DFT results

## Ag3NbS4 (P-43m)
PET-OMat-S+D3(BJ) (machine-learned potential) results
mean atomic volume: 26.2 A^3/atom

## YLuInF7 (Amm2)
r2SCAN results
mean atomic volume: 16.7 A^3/atom

## SrCaLi2P2 (P-3m1)
HSE06 results
computed E<sub>g</sub> (direct): 2.230 eV

## PbSi3 (P3m1)
HSE06 results
near-Fermi-level density of states (DOS, window half-width ≈ 0.2 eV): 0.067 states/eV per atom

## CsGaTe<sub>2</sub> (P4<sub>2</sub>/m, tetragonal)
r2SCAN results
minimum optical phonon frequency ω<sub>min</sub> at the Γ point (imaginary modes negative): 16.92 cm-1
average high-frequency dielectric constant: 3.569
direction-averaged n(0): 1.889

## CrNi<sub>5</sub> (Cmmm, orthorhombic), on the lattice of WNi5
r2SCAN results
net magnetic moment μ: 0.91 μB per atom

## Pd4Se3S5 (P3m1)
HSE06+D3(BJ) results
mean atomic volume: 17.0 A^3/atom

## MgSnTe2 (R-3m), at 1.5 GPa
r2SCAN results
mean atomic volume: 28.6 A^3/atom

## CoSn<sub>2</sub> (Fm-3m, cubic), -1% biaxial strain in the (001) plane
r2SCAN+rVV10+SOC results
near-Fermi-level density of states (DOS, window half-width ≈ 0.2 eV): 0.524 states/eV per atom
average Fermi velocity: 6.032 10⁵ m/s
strain energy: 2.497 meV per atom
half-trace of the in-plane stress tensor (compression negative): -2.046 GPa

## Pb<sub>7</sub>SnS<sub>8</sub> (Fm-3m, cubic)
PBEsol results
B<sub>0</sub>: 60 GPa

## Mn<sub>2</sub>AlB<sub>2</sub> MAB phase, +2% biaxial strain in the (001) plane
HSEsol results
strain energy: 13.29 meV per atom
half-trace of the in-plane stress tensor (compression negative): 11.82 GPa

## Ti<sub>2</sub>V<sub>3</sub>C<sub>4</sub> (C2/m, monoclinic)
r2SCAN results
length of lattice vector a: 9.797 Å
b: 2.959 Å
c-axis lattice parameter: 7.273 Å
crystal density: 5.333 g/cm^3
average distance from each atom to its closest neighbor: 2.021 Å
cell angle beta (conventional cell): 118.8 deg

## As<sub>3</sub>P (P-1, triclinic)
r2SCAN+D3(BJ) results
length of lattice vector a: 5.765 Å
b: 5.815 Å
c-axis lattice parameter: 5.817 Å
crystal density: 4.728 g/cm^3
average distance from each atom to its closest neighbor: 2.349 Å

## BaFe<sub>2</sub>C<sub>2</sub> (I4/mmm, tetragonal), -1.5% biaxial strain in the (001) plane
SOGGA results
near-Fermi-level density of states (DOS, window half-width ≈ 0.2 eV): 0.795 states/eV per atom
strain energy: 7.158 meV per atom
half-trace of the in-plane stress tensor (compression negative): -5.139 GPa

## downeyite (SeO<sub>2</sub>)
r2SCAN+D3(BJ) results
minimum optical phonon frequency ω<sub>min</sub> at the Γ point (imaginary modes negative): 47.67 cm-1

## Cd<sub>3</sub>ZnSTe<sub>3</sub> (P3m1, trigonal)
r2SCAN results
enthalpy of formation: -0.59 eV per atom

## Cs<sub>2</sub>Li<sub>2</sub>TiTe<sub>4</sub> (C222, orthorhombic)
MACE-MPA-0 (machine-learned potential) results
modulus of rigidity (Hill average): 8.41 GPa
Young's modulus (Voigt–Reuss–Hill average): 21.26 GPa
Poisson's ratio ν<sub>H</sub> in the Hill approximation: 0.264
speed of sound (longitudinal, polycrystalline): 2.554 km s⁻¹
polycrystalline shear wave velocity: 1.447 km s⁻¹
Debye characteristic temperature from elastic data: 141.9 K

## Na<sub>2</sub>PbGeBr<sub>6</sub> (R3, rhombohedral), at 3 GPa
HSE06 results
computed bandgap energy: 2.86 eV

## RbAgAlF<sub>6</sub> (C2, monoclinic), on the lattice of RbAgGaF6
PET-MAD-S 1.6 (machine-learned potential) results
minimum optical phonon frequency ω<sub>min</sub> at the Γ point (imaginary modes negative): 55.33 cm-1

## ScTiMn<sub>4</sub> (F-43m, cubic)
PBEsol results
enthalpy of formation: -0.23 eV per atom

## InGa<sub>4</sub>P<sub>5</sub> (R3m, rhombohedral), +1% uniaxial strain along [0001]
PBEsol results
mean atomic volume: 21.3 A^3/atom

## MgZn3S3Te (Pmn21)
PBEsol results
static dielectric constant κ: 9.2

## CaPdGa<sub>6</sub> (P4/mmm, tetragonal), on the lattice of CaPdAl6
HSE06 results
computed bandgap energy: 0.00 eV

## MgLu3Y2 (P4/mmm)
r2SCAN results
minimum optical phonon frequency ω<sub>min</sub> at the Γ point (imaginary modes negative): 12.72 cm-1

## NiPtBr6 (R-3)
PBEsol results
remark: not the ground state; doubtful: the gap is so narrow that the bands may be crossed or inverted
computed bandgap energy: 0.05 eV

## Cs5HF4 (C2/m)
PBEsol results
modulus of rigidity (Hill average): 10.01 GPa
Young's modulus (Voigt–Reuss–Hill average): 25.96 GPa
Poisson's ratio ν<sub>H</sub> in the Hill approximation: 0.297
speed of sound (longitudinal, polycrystalline): 2.759 km s⁻¹
polycrystalline shear wave velocity: 1.482 km s⁻¹
Debye characteristic temperature from elastic data: 164.2 K

## Co<sub>2</sub>ZrGe<sub>2</sub> (I4/mmm, tetragonal), +1.6% biaxial strain in the (110) plane
PET-OMat-S (machine-learned potential) results
minimum optical phonon frequency ω<sub>min</sub> at the Γ point (imaginary modes negative): 118.0 cm-1

## RuRhZnSn (F-43m, cubic)
PBEsol results
remark: doubtful: differences from other cells or methods may come from unequal k-meshes, smearings or other settings
modulus of rigidity (Hill average): 93.21 GPa
Young's modulus (Voigt–Reuss–Hill average): 242.5 GPa
second-order elastic constant C<sub>11</sub>: 303.8 GPa
second-order elastic constant C<sub>12</sub>: 152.8 GPa
second-order elastic constant C<sub>44</sub>: 107.3 GPa

## In2PbBr2I2 (C2/m)
r2SCAN results
electron effective mass: 0.54 m_e

## Ba<sub>2</sub>RuH<sub>6</sub> (Fm-3m, cubic)
LDA results
m<sub>h</sub>* (harmonic average over directions): 4.784 m_e

## Cu<sub>2</sub>OSe (I-42d, tetragonal)
v2-sregTM results
near-Fermi-level density of states (DOS, window half-width ≈ 0.2 eV): 0.911 states/eV per atom

## Al<sub>3</sub>SbTe<sub>2</sub> (Immm, orthorhombic)
PET-OMAD-S (machine-learned potential) results
enthalpy of formation: -0.18 eV per atom